First-principles data

Cs2LiBiF6 in Fm-3m, gap: HSE06, wavelength: 589, thickness: 500 / r²SCAN with independent particles and HSE06's gap / electronic permittivity by independent particles 2.68
CsPb2FeO6 in C2/m, no. 12 / r²SCAN+rVV10 / largest atomic moment 3.95 μB / magnetisation 0.00 T / lead of parallel spins over the best other order -10 meV per magnetic atom
Sc3RhPt2Sn3 in P-62m, no. 189 / r2SCAN meta-GGA / energy of formation -1.07 eV/atom
Sm(SeO3)F in P21/m, no. 11 / HSE06 hybrid DFT (remark: 4f levels left out) / calculated least direct gap 5.67 eV
Eu4As2O in I4/mmm / r²SCAN+rVV10 / shear modulus 36 GPa / Young's modulus 90 GPa
Ni3H in P6322, no. 182 / r2SCAN meta-GGA / energy of formation 0.06 eV/atom
YCuGa in P63/mmc, no. 194 / r2SCAN meta-GGA / bulk modulus 88 GPa
Lu2MgS4 in Pnma, no. 62 / r2SCAN meta-GGA / electronic permittivity by r2SCAN 5.13
CsLuPoTe in I212121, no. 24 / HSEsol / calculated least direct gap 2.88 eV / density 5.55 g/cm³ / energy above competing phases 223 meV/atom
TiNbZn in Cm, no. 8 / r2SCAN meta-GGA / largest atomic moment 0.72 μB / magnetisation 0.00 T / size of the spin polarisation at Fermi level 0.0 % / lead of parallel spins over the best other order -8.6 meV per magnetic atom
NaBa2GdS4 in Fmm2, no. 42 / r2SCAN meta-GGA / energy of formation -2.16 eV/atom
Ta3As2Te2 in R-3m, no. 166, pair: As Te / PET-MAD, in a cluster expansion on structures that the potential relaxed and DFT didn't (remark: or higher) / disordering temperature by a learned potential's cluster expansion 4000 K / temperature of full disorder by a learned potential's cluster expansion 4000 K